According to rev-vdW-DF2, the band of the rock of CH3 bonded to N (the 2nd highest in wavenumber of 3 such; one mode per cell) at the reacting site before the step O-H* + (O)2Hf(C5H5)(NMe2)* → (O)3Hf(C5H5)* + HNMe2 (earlier: HfCp(NMe2)3 binds at O-H and loses NMe2 as HNMe2, then the grafted group loses NMe2 as HNMe2 to another O-H) on SiO2 (amorphous, surface OH: 4.1 nm⁻²) (1.5 nm² cell) (remark: not checked against measurements; one small patch, and a learned potential made the glass) has an infrared intensity (per cell, field normal to the surface) of 1.9 km/mol.